Computed values

According to HSE06 on r2SCAN geometries, an O atom (bonded to 1 In and 2 Ga at 1.84 to 2.32 Å) in low-density non-crystalline InGaZnO4 (mass density 4.75 g/cm³) (undefected host, quenched structure no. 4) (remark: such values missed their lab check; a learned potential made the glass) has a ¹⁷O C_Q of 4.35 MHz.